Simulation summary

[HSE06] CoF3 (No. 12): magnitude of the largest Co magnetic moment within atomic spheres = 3.15 μ_B, magnitude of the largest F magnetic moment within atomic spheres = 0.20 μ_B [experiment: CoF3 (R-3c): ordered moment 4.4 μB (for Co, 4.2 K)]